Q: What does HSE06 (relaxed in HSE06) give for the O-site Cl dopant in a-InGaZnO$_4$ (threefold O site in the pristine host, with Ga at 1.82 Å and In at 2.10 and 2.11 Å) (remark: a learned potential made the glass; not checked against measurements; one site in one model)?
A: The V_O filling energy per ½Cl$_2$ (charge 0 vacant, +1 occupied, ε$_F$ at the CBM, negative if energy is released) is -2.33 eV and the V_O filling energy per ½Cl$_2$ (charge +2 vacant, +1 occupied, ε$_F$ at the CBM, negative if energy is released) is -2.68 eV.

Task: estimate the HISS result for N on O's site in amorphous In-Zn oxide (In:Zn = 1:1) (at an O site originally bonded to In at 2.10 Å, In at 2.14 Å, In at 2.17 Å, In at 2.18 Å) (remark: a learned potential made the glass; not checked against measurements, and a related check on crystals missed; one site in one model).
Answer: V_O filling energy per ½N$_2$ (charge 0 vacant, -1 occupied, ε$_F$ at the CBM, negative if energy is released) -0.10 eV and V_O filling energy per ½N$_2$ (charge +2 vacant, -1 occupied, ε$_F$ at the CBM, negative if energy is released) 0.17 eV